Computed values

When the reaction MoO2Cl2 → MoO2Cl* + Cl* at a full inhibitor layer of 2,2,6,6-tetramethyl-3,5-heptanedione (enol) (bound by Hthd → C11H19O2* + ½ H2; 1.7 per nm²) on bare TiN(100) slab (supercell area 1.78 nm², p$_{gas}$ = 10 Pa) is calculated with transition-state theory on r²SCAN+rVV10 (remark: not checked against measurements; from a constrained structure, not a true saddle; its electronic state is in doubt; the adsorbed precursor is ionized, so this holds only at about one per cell; the rate leaves out the wait in a deeper state, so may be far too fast; the top may be a constrained point on the way into the layer; with estimated vibrations), the Arrhenius activation energy referenced to the adsorbed state at 400 °C is 0.27 eV, the log10 of the prefactor of the reaction from the adsorbed state in s⁻¹ at 400 °C is 12.2 and the lg(k/s⁻¹) for the reaction starting from the adsorbed state, 400 °C is 10.2.
We ran transition-state theory on optB88-vdW//r²SCAN+rVV10 on the reaction Ru(dmbd)(CO)3 → Ru(dmbd)(CO)2* + CO (Ru(dmbd)(CO)3 = tricarbonyl(2,3-dimethylbutadiene)ruthenium) on hydroxylated m-HfO$_{2}$($\bar{1}$11) (2.3 terminal OH/nm², 2.3 bridging OH/nm²) (supercell area 1.31 nm², p$_{gas}$ = 10 Pa) (remark: r2SCAN+rVV10 missed its lab check on sticking probabilities; with estimated vibrations) and found that its Arrhenius activation energy referenced to the adsorbed state at 250 °C is 1.42 eV, its lg(k/s⁻¹) for the reaction starting from the adsorbed state, 250 °C is -0.1, its log10 of the back-reaction rate constant in s⁻¹ at 250 °C is 5.0 and its log10 of the reaction probability at 250 °C is -9.6.
We ran transition-state theory on rev-vdW-DF2//r²SCAN+rVV10 on the reaction SiH3(NSi2H6) → SiH2(NSi2H6)* + H* at a full inhibitor layer of butanethiol (bound by BuSH → C4H9S* + ½ H2; 6.1 per nm²) on clean (111) facet of Cu (supercell area 1.48 nm², p$_{gas}$ = 10 Pa) (remark: not checked against measurements; a surface atom is drawn up, over an unknown barrier; from a constrained structure, not a true saddle; with estimated vibrations) and found that its Arrhenius activation energy referenced to the adsorbed state at 250 °C is 2.91 eV, its lg(k/s⁻¹) for the reaction starting from the adsorbed state, 250 °C is -18.1 and its log10 of the reaction probability at 250 °C is -32.2.
When the reaction Ru(EtCp)* + H2 → RuH(EtCp)* + H* (with that H on an atom that held the fragment) on methylated amorphous SiO2 (a model of SiOCH), with 2.8 Si-CH3 and 1.4 OH per nm², carrying the product of O-H* + Ru(EtCp)(NC4H4) → O-Ru(EtCp)* + pyrrole (supercell area 1.45 nm², p$_{gas}$ = 10 Pa) is calculated with transition-state theory on optB88-vdW//r²SCAN+rVV10 (remark: not checked against measurements; one patch of a glass that a learned potential made; the reference surface relaxed to a lower form; the slab may have a lower form), the Arrhenius activation energy referenced to the adsorbed state at 250 °C is 1.06 eV, the lg(k/s⁻¹) for the reaction starting from the adsorbed state, 250 °C is 2.8 and the log10(forward TOF / s⁻¹) at 250 °C, without the back reaction is -3.8.
We ran transition-state theory on optB88-vdW//r²SCAN+rVV10 on the reaction Ru(tmm)(CO)3 → C7H5O3Ru* + H* (by C-H scission; Ru(tmm)(CO)3 = tricarbonyl(trimethylenemethane)ruthenium) at a full inhibitor layer of (tert-butyl)(dimethylamino)dimethylsilane (bound by SiMe2(tBu)(NMe2) → SiC8H20N* + ½ H2; 1.9 per nm²) on clean (0001) facet of Ru (supercell area 1.57 nm², p$_{gas}$ = 10 Pa) (remark: not checked against measurements; an unconfirmed saddle; the inhibitors move aside, over an unknown barrier; with estimated vibrations) and found that its Arrhenius activation energy referenced to the adsorbed state at 250 °C is 1.65 eV, its lg(k/s⁻¹) for the reaction starting from the adsorbed state, 250 °C is -3.5, its log10 of the back-reaction rate constant in s⁻¹ at 250 °C is 3.5 and its log10 of the reaction probability at 250 °C is -14.5.
We ran transition-state theory on rev-vdW-DF2//r²SCAN+rVV10 on the reaction SiH2(NEt2)2 → SiH(NEt2)2* + H* (SiH2(NEt2)2 = bis(diethylamino)silane) at a full inhibitor layer of butanethiol (bound by BuSH → C4H9S* + ½ H2; 6.1 per nm²), less one molecule per cell, on clean (110) facet of W (supercell area 1.48 nm², p$_{gas}$ = 10 Pa) (remark: not checked against measurements; from a constrained structure, not a true saddle; the inhibitors move aside, over an unknown barrier; the reference layer relaxed to a lower form; the top may be a constrained point on the way into the layer; with estimated vibrations) and found that its Arrhenius activation energy referenced to the adsorbed state at 250 °C is 3.64 eV, its lg(k/s⁻¹) for the reaction starting from the adsorbed state, 250 °C is -23.2 and its log10 of the reaction probability at 250 °C is -37.8.